Calculated properties

crystal	space group	case	method	result
WMoO4	P-6m2	-3% biaxial strain in the (0001) plane, other dimensions held	PBEsol	directionally averaged hole effective mass (harmonic mean) 0.523 m_e
InB5N3P3	Amm2	-	LDA	directionally averaged hole effective mass (harmonic mean) 0.102 m_e
ordered WS1.5Se0.5	#156	uniaxial strain ∥ [11-20]: +3%, transverse dimensions constant	GFN1-xTB (tight binding)	directionally averaged hole effective mass (harmonic mean) 0.678 m_e; strain energy 8.997 meV/atom; tension-positive uniaxial stress 5.279 GPa
Sc2CdS4	#82	-	LDA	directionally averaged hole effective mass (harmonic mean) 2.168 m_e